Computed values

r2SCAN meta-GGA run on Mn4NiSi5 (P2_12_12_1) finished: E_f = -0.34 eV per atom
r2SCAN meta-GGA run on LaLu2N3 (P4mm), spin polarization neglected finished: E_f = -1.81 eV per atom
r2SCAN meta-GGA run on Cr3GeTe3 (P63/m) finished: E_f = -0.26 eV per atom
r2SCAN+rVV10 run on CaHf2MnSe6 (C2/m) finished: E_f = -1.54 eV per atom
r2SCAN meta-GGA run on MoN5Ta2 (P2/c) finished: E_f = -0.93 eV per atom
r2SCAN meta-GGA run on RhSbY (P-62m) finished: E_f = -1.07 eV per atom
r2SCAN+rVV10 run on CuC5 (P-3m1) finished: E_f = 0.02 eV per atom
r2SCAN meta-GGA run on CuFe2Ge (P6_3/mcm) finished: E_f = 0.00 eV per atom
r2SCAN+rVV10 run on Ag3LuSb2 (P4/nmm), spin polarization neglected finished: E_f = -0.38 eV per atom
DFT (PBEsol) run on AlFe3HfNb (R3m) finished: E_f = -0.34 eV per atom
r2SCAN meta-GGA run on Fe2MgSr (P4/nmm) finished: E_f = 0.02 eV per atom
r2SCAN meta-GGA run on LiFe6P4 (P-6m2) finished: E_f = -0.39 eV per atom